{"compound": "zinc-blende InP", "space_group": "F-43m", "system": "O on P's site next to Si on In's site, charge +1, spin 1/2, about Cs symmetry, nucleus: P with 4 In at 2.54 to 2.57 Å, 2.54 Å from the atom with the most spin, mean of 2 alike", "method": "HSE06", "remark": "this charge is never the stable one; the isotropic part lacks core polarization", "³¹P principal hyperfine coupling constant (smallest in magnitude) [MHz]": 54.5, "intermediate-magnitude principal value of the ³¹P hyperfine tensor [MHz]": 56.3, "³¹P HFC Azz (principal value of largest magnitude) [MHz]": 103}
{"compound": "zinc-blende gallium phosphide", "space_group": "#216", "system": "substitutional gold on the gallium site, charge -1, spin 1/2, about Cs symmetry, nucleus: P with 3 Ga at 2.31 to 2.35 Å and 1 Au at 2.40 Å, 3.85 Å from the atom with the most spin, mean of 2 alike", "method": "HSE06", "remark": "the isotropic part lacks core polarization", "³¹P principal hyperfine coupling constant (smallest in magnitude) [MHz]": 24.8, "intermediate-magnitude principal value of the ³¹P hyperfine tensor [MHz]": 26.6, "³¹P HFC Azz (principal value of largest magnitude) [MHz]": 116}